DFT results

Q: What does a thermal average over PBEsol's bands (fitted to HSE06's, with spin-orbit coupling) give for 1T-platinum disulphide (carriers: holes)?
A: The HSE06 hole conductivity mass m*$_{cond}$ is 0.884 m_e.

Task: estimate the a thermal average over PBEsol's bands (fitted to HSE06's, with spin-orbit coupling) result for PtGeS [P213] (carriers: both).
Answer: HSE06 hole conductivity mass m*$_{cond}$ 0.347 m_e

Q: What does a thermal average over PBEsol's bands (fitted to HSE06's) give for 2H-molybdenum(IV) selenide [P6$_3$/mmc, No. 194]?
A: The HSE06 hole conductivity mass m*$_{cond}$ is 0.933 m_e.

Q: What does a thermal average over PBEsol's bands (fitted to HSE06's, with spin-orbit coupling) give for Cu$_2$AuTaTe$_4$ [P$\bar{4}$2m, No. 111] (carriers: holes)?
A: The HSE06 hole conductivity mass m*$_{cond}$ is 0.391 m_e.